Cu2Se (copper(I) selenide) (P-1) was studied in DFT (r2SCAN), where its density equals 6.88 g/cm³, its energy above competing phases equals 40 meV/atom and its cohesive energy equals 3.56 eV/atom. Measurements on Cu2Se (berzelianite, Fm-3m) find a density of 6.65 g/cm³. Measurements on Cu2Se (phase not stated) find a cohesive energy of 3.34 eV per atom (heats of formation).
Within r2SCAN+rVV10, SrBi (P-62m) (no spin) is found to have a formation energy of -1.01 eV/atom.
the rubidium gallium germanide RbGa2Ge (I4/mmm) was studied in r2SCAN+rVV10, where its formation energy equals -0.09 eV/atom.
Within hybrid DFT (HSE06), Ca3H4O8Si2V2 (I-42d) is found to have a calculated band gap of 3.46 eV.